ordered Rb₀.₅Li₀.₅InO₂ (No. 166) | r2SCAN | net spin moment: 0.00 Bohr magnetons per atom
Hf5CuGe3 (P63/mcm) | r2SCAN | net spin moment: 0.00 Bohr magnetons per atom
BeScAlO₄ (No. 62) | r2SCAN | net spin moment: 0.00 Bohr magnetons per atom
BiInP₂S₆ (No. 4) | HSE06+D3 | net spin moment: 0.00 Bohr magnetons per atom
RhPtSb (Pnma) | PBEsol | net spin moment: 0.00 Bohr magnetons per atom
matlockite-type barium chloride fluoride | r2SCAN | net spin moment: 0.00 Bohr magnetons per atom
KBeP (No. 129) | r2SCAN+rVV10 | net spin moment: 0.00 Bohr magnetons per atom
antiperovskite La₃InN | PBE | net spin moment: 0.00 Bohr magnetons per atom
BaPd₅ (No. 191) | BEEF-vdW | net spin moment: 0.00 Bohr magnetons per atom
AcPt2Sn2 (I4/mmm) | r2SCAN | net spin moment: 0.00 Bohr magnetons per atom
CuAlHfSe₄ (No. 82) | r2SCAN+rVV10 | net spin moment: 0.00 Bohr magnetons per atom
Ba₄Ta₃O₈N₂ (No. 139) | r2SCAN | net spin moment: 0.00 Bohr magnetons per atom
PbThF₆ (No. 187) | r2SCAN | net spin moment: 0.00 Bohr magnetons per atom
CsCu₂S₂ (No. 139) | PBE | net spin moment: 0.00 Bohr magnetons per atom
PbCl₂ (lead(II) chloride) (No. 225) | r2SCAN+rVV10 | net spin moment: 0.00 Bohr magnetons per atom
Mg₂AlO₂(BO₃) (No. 10) | r2SCAN | net spin moment: 0.00 Bohr magnetons per atom
PbSnO₂ (No. 51) | r2SCAN+rVV10 | net spin moment: 0.00 Bohr magnetons per atom
Sr₂GaSbO₆ (No. 87) | rev-vdW-DF2 | net spin moment: 0.00 Bohr magnetons per atom
β-MnO2 (P42/mnm) | r2SCANh | net spin moment: 0.00 Bohr magnetons per atom
KTlBr₂ (No. 166) | r2SCAN+rVV10 | net spin moment: 0.00 Bohr magnetons per atom
PdHfS₄ (No. 164) | r2SCAN+rVV10 | net spin moment: 0.00 Bohr magnetons per atom
CaPtGe (No. 62) | r2SCAN | net spin moment: 0.00 Bohr magnetons per atom
Na₃VO₄ (trisodium vanadate) (No. 121) | r2SCAN | net spin moment: 0.00 Bohr magnetons per atom
CsKGeO₃ (No. 12) | r2SCAN | net spin moment: 0.00 Bohr magnetons per atom
AlB₂N₃ (No. 189) | HSE06+D3 | net spin moment: 0.00 Bohr magnetons per atom
orthorhombic lithium magnesium nitride | r2SCAN | net spin moment: 0.00 Bohr magnetons per atom
NdCu2In (Fm-3m) | r2SCAN (remark: 4f moments left out) | net spin moment: 0.00 Bohr magnetons per atom
LaAgSi (No. 109) | r2SCAN+rVV10 | net spin moment: 0.00 Bohr magnetons per atom
Ag₃SBr (silver sulfide bromide) (No. 155) | r2SCAN | net spin moment: 0.00 Bohr magnetons per atom
LiTlO2 (I41/amd) | r2SCAN | net spin moment: 0.00 Bohr magnetons per atom
TaCoGe (No. 216) | r2SCAN+rVV10 | net spin moment: 0.00 Bohr magnetons per atom
KCuMn₂O₆ (No. 162) | r2SCAN+U (remark: the magnetic order is undecided) | net spin moment: 0.40 Bohr magnetons per atom